Simulation summary

LiYb2Cl5 [C2/c, No. 15] by DFT (r2SCAN) -> electron effective mass along a direction 12° from the reciprocal axis c* 0.37 m_e, electron effective mass along b 0.39 m_e, me* at 12° from a 0.41 m_e